HSE06 run on PtCoCu2Al4 in I4/mmm, #139 (remark: doubtful: it includes the strain energy of another functional's geometry) finished: alloy formation enthalpy from the Im-3m parent compounds PtCu3Al4 and PtCo3Al4 = 75.44 meV/atom